At the HSE06 on r²SCAN geometries level, an O atom (bonded to 1 Ga and 2 Zn; 3.21 Å from the defect) at an O vacancy holding one H (charge +1; as H on metal; the missing O was bonded to 2 Ga and 1 Zn; nearest metals Ga at 1.8 Å, Zn at 2.2 Å, Ga at 2.9 Å, Zn at 3.1 Å and Zn at 3.2 Å) in In-Ga-Zn oxide (amorphous, 1:1:2 metal atomic ratio) (remark: such values missed their lab check; a learned potential made the glass; includes a lasting rearrangement of the glass) shows a NQCC C_Q for ¹⁷O of 4.80 MHz.
At the G0W0@ωB97X-D3(BJ)//ωB97X-D3(BJ) level, gaseous SeH(OiPr) (name: hydrido(isopropoxo)selenium) (remark: not checked against measurements) shows a binding energy of occupied level 13 counted down from the HOMO, degenerate levels counted once of 22.2 eV, a binding energy of occupied level 14 counted down from the HOMO, degenerate levels counted once of 22.6 eV, a binding energy of occupied level 15 counted down from the HOMO, degenerate levels counted once of 24.9 eV and a binding energy of occupied level 16 counted down from the HOMO, degenerate levels counted once of 31.2 eV.
According to PBE0-D3(BJ)/SMD//B3LYP-D4, the rupture of the Si–N bond of Si(NHSiH3)(NH2)2-NH2 (a molecular model of silicon nitride) by the HF2⁻ anion together with the NH4⁺ cation in water (3 further explicit waters, etchant at 1 mol/L, its parts already together, associative path) (remark: this method missed its lab check; the change with temperature is unreliable; ωB97M-V's Si-N barriers are far below those from measured etch rates) has a log10 of the pseudo-first-order Eyring rate constant per bond in s⁻¹ at 80 °C and 1 mol/L preassociated etchant of 7.7.
According to BEEF-vdW on rescaled rev-vdW-DF2 geometries, H in place of one Si atom in the top plane of the Si-terminated tetragonal MoSi2(112) surface (H sits at the side of the vacancy, whose formation is included) (remark: the same calculation in rev-vdW-DF2 missed its lab check on pure metals) has a H-for-Si substitution energy vs. ½ H2(g) and bulk Si of 0.61 eV and an energy change on moving the impurity to this site from an equivalent site 4.4 Å below the surface of -2.02 eV.
At the transition-state theory with Eckart tunneling on ωB97M-V//ωB97X-D3(BJ) level, the gas-phase oxidative addition RhCp + H2S → RhHCp(SH) (remark: this method missed its lab check on rates; in ωB97M-V at 300 °C it's limited by collisions, so only an upper bound; part of the path wasn't followed, so the barrier may be higher; needs a change of spin, so may be far slower; overstated, as the saddle lies below the reactants; may be far slower at low pressure) shows a log10 of the per-collision reaction efficiency for the triplet channel at 100 °C in the high-pressure limit of 0.0, a log10 of the per-collision reaction efficiency for the triplet channel at 200 °C in the high-pressure limit of 0.0, a log10 of the per-collision reaction efficiency for the triplet channel at 300 °C in the high-pressure limit of 0.0 and a log10 of the per-collision reaction efficiency for the triplet channel at 400 °C in the high-pressure limit of 0.0.
According to CCSD(T)//ωB97X-D3(BJ), the gas-phase dissociative electron attachment e⁻ + V(OMe)3 → V(OMe)2⁻ + OCH3 (remark: not checked against measurements; spin-contaminated) has a minimum energy thermochemically required for the reaction at 0 K of 3.26 eV.
According to HSE06 on r²SCAN geometries, a Ga atom (bonded to 4 O; 2.97 Å from the defect) at an O vacancy (charge +2; the missing O was bonded to 1 Ga and 3 Zn; nearest metals Zn at 2.0 Å, Zn at 2.0 Å, Ga at 2.2 Å, Zn at 2.8 Å and Ga at 3.0 Å) in In-Ga-Zn oxide (amorphous, 1:3:6 metal atomic ratio) (remark: such values missed their lab check; a learned potential made the glass; includes a lasting rearrangement of the glass) has a ⁷¹Ga C_Q of 5.9 MHz.
According to HSE06//r²SCAN+rVV10, a rearranged form of bare monoclinic HfO2(001), after adsorbing 11.4 HBr per nm² (1.05 nm² cell) (remark: a rebuilt layer, which a real surface needn't reach) has a highest occupied energy level in the top half of the slab with respect to vacuum of -8.03 eV and a conduction band minimum of the slab's upper half relative to vacuum of -3.34 eV.
At the r²SCAN+rVV10 level, Sb_3 cluster on the clean TiC(100) surface (lowest heaped or upright form) shows a shortest intracluster Sb–Sb distance of 2.72 Å, a shortest interatomic distance to C in the surface of 2.17 Å, an overall charge state of the cluster from Bader charge analysis of 0.20 e, a net Hirshfeld spin moment of the cluster of 0.0 μB and an adhesion energy of the cluster to the support, without cluster relaxation energy (positive = attractive) of 4.38 eV.
At the HISS level, O_i in a-In-Ga-O (In:Ga = 1:5) (mean over sites) (remark: a learned potential made the glass; not checked against measurements; it may sooner change its charge at most sites; a lower hop is often missed) shows a lowest single-hop barrier (charge 0, the O-O bond passes to another pair of O) of 1.77 eV.
At the HSE06-D3(BJ) on r²SCAN+rVV10 geometries level, a PtSSe (Se-Pt-S from the bottom) on HfS2 bilayer midway between AbC AcB and AbC BaC stacking (sites lettered from the bottom, anions in capitals, strained to a common lattice) (remark: not checked against measurements) shows an electrostatic potential difference (vacuum above minus vacuum below) of -805.3 mV.
According to DFT (PBEsol), Pt diffusion along the coincidence interface of Rh(111) with O-terminated α-quartz SiO2(0001) (matched at 13:4 surface cells, rotated by 13.9°, SiO2 strained by -1.5% and -1.5%) (remark: the same calculation in r2SCAN missed its lab check; an idealized interface) has a segregation energy, E_seg, with respect to the most stable bulk site in Rh (negative for attraction) of -0.14 eV.
According to r²SCAN+rVV10 on rev-vdW-DF2 geometries, an ordered monolayer of the phosphonic acid C6H7O3P (R-PO(OH)2 → RPO3H* + ½ H2, R = phenyl) on unmodified niobium (110) (5.21 molecules per nm², 2 per cell) (remark: this kind of calculation missed its lab check; such changes were mostly too negative; a packing that reacted further is lower, so the layer may not last) has a coating-induced work function change of -2.88 eV.
According to HSE06 ΔSCF on r²SCAN geometries, an O atom (neighbours Ga at 1.85 Å (which has 5 O), Ga at 1.96 Å (5 O), In at 2.08 Å (5 O)) in amorphous In-Ga oxide (In:Ga = 2:1) (defect-free, quenched sample 5) (remark: not checked against measurements; a learned potential made the glass) has an O 1s core-level binding energy shift relative to the O average in the defect-free film of 0.14 eV.
At the DD-r²SCAN level, a gallium–gallium defect pair (Ga_Si–Ga_Si) in diamond cubic elemental silicon (Fd-3m) (net spin 0 μB at charge 0 and 1 μB at charge -1) shows a (0/-1) level relative to the valence band maximum of 0.45 eV and a (0/-1) level's depth below the conduction band minimum of 0.70 eV.
According to RPBE//r²SCAN+rVV10, the reaction BH2* → BH* + H* (decomposition of an adsorbed fragment; the group's H moves to a surface Si atom that is bonded to its site) at the two atoms of one dimer (Si-BH2 and bare Si) on otherwise H-covered 3C-SiC(001)-2×1 (1.52 nm² cell) (remark: not checked against measurements; other bonds change too; the surface rearranged as it relaxed) has a reaction energy (negative = exothermic) of -0.10 eV.
At the LAK ΔSCF on r²SCAN geometries level, an N atom (bonded to 4 Ti at 1.97 to 2.21 Å; 2.4 Å from the defect's centre; 0.5 Å into the electrode from the electrode's outer plane) at interstitial F (0.6 Å outside the electrode's outer plane) in a stack of monoclinic HfO2(010) slab contacted on both sides by TiN(001), with a surplus of 7.5 O atoms nm⁻² (remark: atoms' shifts narrowly missed their lab check; one small model of the interface; includes a wider rearrangement of the stack; atoms move off their sites) shows a N 1s BE (vs. EF, calibrated to one measured line) of 395.44 eV and a N 1s XPS chemical shift from the mean line of the electrode interior in the defect-free stack of -1.56 eV.
At the PBEsol ΔSCF on r²SCAN+rVV10 geometries level, a surface Cl atom (bonded to Al of the adsorbate; 0.4 Å below the adsorbate-free surface's top heavy atom) beside reacted AlMe2Cl (split into CH3AlCl2 (with Cl from the slab, on Cl) and CH3 (on Si)) on Cl:Si0.5Ge0.5(100)-(2×1) with both atoms of every dimer singly Cl-terminated (coverage 0.82 per nm²) (remark: its lab check passed, but had no case like this; one random arrangement of the alloy; other products may be lower) shows an EB(Cl 2p3/2) (adsorbate-free surface E_vac = 0, calibrated to one experimental line) of 204.09 eV.
At the DFT-LDA level, an Se/Se-interfaced GaSe-type In2SSe bilayer, atomic planes S-In-In-Se-Se-In-In-S from the bottom, sliding AbbA BccB to AbbA CaaC (sites lettered from the bottom, anions in capitals) (remark: not checked against measurements) shows a FK-model line energy of a shear stacking boundary of 0.663 eV/nm, a FK-model line energy of a tensile stacking boundary of 1.112 eV/nm and a tensile DW width (FK model) of 5.82 nm.
At the DFT (r2SCAN) level, interstitial B in α-quartz SiO2 (P3221) (net spin 0 μB at charge +1 and 1 μB at charge 0, in a metastable form at charge 0) (remark: one charge is never the lowest (negative U)) shows a ΔQ (+1/0) of 5.15 amu^½ Å and a largest shift in atomic position between the relaxed +1 and 0 charge states of 0.41 Å.
According to hybrid DFT (HSE06), C replacing O, with added F, close to the interface of the a-SiO2/a-InGaZnO4 heterostructure, model no. 2 (3.7 Å into the amorphous InGaZnO4 from interface 1) (remark: one site in one model) has a net magnetic moment (spin only) in charge state +5 of 0.00 μB.
At the DFT (r2SCAN) level, an O atom (bonded to 2 Ga and 1 Zn; 3.51 Å from the defect) at interstitial H (charge +1; as a hydroxyl; nearest metals Zn at 2.3 Å, Ga at 2.4 Å, Ga at 2.9 Å, Zn at 3.0 Å and Ga at 3.1 Å) in amorphous GaZnO_x (Ga/Zn = 2/1) (remark: such values missed their lab check; a learned potential made the glass; includes a lasting rearrangement of the glass) shows a NQCC C_Q for ¹⁷O of 5.35 MHz and a quadrupolar asymmetry parameter ηQ of 0.37.
At the DFT-LDA level, Pca2₁ HfO2 with Si on 3.12% and Ti on 3.12% of the cation sites (stress-free, one quasi-random Hf30SiTiO64 cell, uniform polarization reversal through the tetragonal structure) (remark: the same calculation in r2SCAN+rVV10 missed its lab check; the tetragonal structure is distorted; real films switch at far lower fields) shows an intrinsic Ec from the steepest slope of the path (forward) of 11.8 MV/cm and an intrinsic coercive field from max. dE/dP along the path, backward switching of 15.8 MV/cm.
At the HSE06//r²SCAN+rVV10 level, a lone Pt adatom on biaxially stretched single-layer WS2 (3% tensile strain) (remark: the same calculation in r2SCAN+rVV10 missed its lab check on barriers) shows an Ea for hopping along the fast-diffusion direction of 0.611 eV.
According to r²SCAN+rVV10 on rev-vdW-DF2 geometries, an ordered monolayer of the alcohol C10H5F17O (R-OH → RO* + H*, R = 1H,1H,2H,2H-perfluorodecyl, H* on a surface anion) on bare tetragonal SrTiO3(001), SrO-ended (1.65 molecules per nm², 1 per cell) (remark: this kind of calculation missed its lab check; such changes were mostly too negative) has a work function change upon coating (vacuum level shift, no band bending) of 0.49 eV.
At the HSE06 on r²SCAN geometries level, an O atom (bonded to 3 Ga at 1.84 to 2.10 Å) (the lower in coupling of 2 such) in amorphous Ga2O3 (defect-free, quenched sample 7) (remark: such values missed their lab check; a learned potential made the glass) shows a NQCC C_Q for ¹⁷O of 4.46 MHz.
At the harmonic transition-state theory on RPBE//rev-vdW-DF2 level, the reaction TiI* → Ti* + I* on Al-terminated γ-TiAl(110) precovered with 17.5 Al per nm² (1.37 nm² cell) shows a decadic logarithm of the forward rate coefficient in s⁻¹ at 200 °C of 1.2, a decadic logarithm of the forward rate coefficient in s⁻¹ at 300 °C of 3.1, a decadic logarithm of the forward rate coefficient in s⁻¹ at 400 °C of 4.5 and a log10 of the backward rate constant in site⁻¹ s⁻¹ at 300 °C and unit coverages of 9.8.
At the HISS level, O interstitial near the amorphous Al2O3/amorphous InGa3Zn2O8 interface (5.8 Å into the amorphous InGa3Zn2O8 from interface 1, bonded to 1 O at charge +2, bonded to 1 Ga + 2 In + 1 Zn at charge -2) (remark: one site in one model; a metastable level in HSE06; the defect moves or rebonds away from this site; its depth differs with its charge; the same calculation in HSE06 missed its lab check) shows an E(-1/-2) − EV, with EV of amorphous InGa3Zn2O8 of 1.56 eV.
According to DFT (r2SCAN), an O atom (bonded to 1 In and 2 Zn; 3.52 Å from the defect) at an O vacancy holding two H (charge 0; as two H on metals; the missing O was bonded to 2 In, 1 Ga and 1 Zn; nearest metals In at 2.0 Å, Ga at 2.3 Å, Zn at 2.6 Å, In at 2.6 Å and Zn at 3.5 Å) in underdense amorphous InGaZnO4 of density 4.75 g/cm³ (remark: not checked against measurements; a learned potential made the glass; includes a lasting rearrangement of the glass; with the core hole its sign may differ) has an initial-state contribution to the O 1s binding energy shift from the average over O atoms in the defect-free film of 0.05 eV and a defect-induced initial-state shift in the O 1s binding energy of the same atom of 0.01 eV.
At the r²SCAN on HSE06 geometries level, a carbon–carbon defect pair (C_O–C_O) in sapphire (aluminum(III) oxide) (charge -1, spin 1/2, about C1 symmetry, nucleus: C with 1 C at 1.59 Å and 3 Al at 1.94 to 1.99 Å, part of the defect and with the most spin) shows a ∫(ρ↑ − ρ↓) dV over the atom's Voronoi cell of 0.531 electrons.
At the DFT (r2SCAN) level, a nitrogen–phosphorus defect pair (N_O–P_Ge) in α-quartz germanium(IV) oxide (charge 0) shows a q_Bader(Ge) for one atom 3.4 Å from the defect center of 2.53 e, a q_Bader(O) for one atom 3.5 Å from the defect center of -1.26 e, a q_Bader(Ge) for one atom 3.6 Å from the defect center of 2.54 e, an O Bader charge averaged over 2 atoms located 3.6 Å from the center of the defect of -1.27 e and a q_Bader(O) for one atom 3.7 Å from the defect center of -1.26 e.
At the HISS level, Ag on Ga's site in zinc-blende GaP (F-43m) (net spin 3 μB at charge +1 and 2 μB at charge 0) (remark: the spin is unsure; such values missed their lab check) shows an energy released on relaxing charge state +1 from the equilibrium geometry of charge state 0 to its own of 0.16 eV, a Huang–Rhys factor in charge state +1, starting from the geometry of charge state 0 of 8.6, a ħω_eff, charge state q = +1, along the +1/0 configuration coordinate of 17 meV, an energy released on relaxing charge state 0 from the equilibrium geometry of charge state +1 to its own of 0.18 eV, a Huang–Rhys factor in charge state 0, starting from the geometry of charge state +1 of 8.7 and a ħω_eff, charge state q = 0, along the +1/0 configuration coordinate of 18 meV.